orthorhombic Ag3Ba3Zn (Cmcm, orthorhombic) by DFT-r2SCAN => calculated band gap 0.00 eV
(01-11)-oriented trigonal Ba7MoNb4O20 surface (P3m1, trigonal) by r2SCAN+rVV10 => surface energy 0.94 J/m²
triclinic P3Ru (P-1, triclinic), start: HSE06 by GW (G₀W₀@HSE06) => calculated band gap 1.75 eV
CInTi2 MAX phase by phonons alone in r2SCAN, at 300 K => mean free path of electrons at 300 K 18.3 nm, phonon-limited resistivity at 300 K 11.78 μΩ cm; vs experiment: resistivity = 20 μΩ cm (300 K)
monoclinic O5Te2 (P21, monoclinic) by perturbation theory (r2SCAN) => electronic permittivity, as AMSET was given it 4.3
monoclinic Si2SnTe6 (C2/c, monoclinic), temperature: 300, bands: hse06, carriers: holes, doping: 19 by r2SCAN's bands fitted to HSE06's (with spin-orbit coupling) => band gap of the bands used, in HSE06 with spin-orbit coupling 0.99 eV
TaNbO5 (Pnma), (201) surface by DFT-r2SCAN => ionization energy 7.40 eV
orthorhombic CrO3Tm (Pnma, orthorhombic) by DFT-r2SCAN (remark: 4f moments left out) => magnetic moment 0.00 μB per atom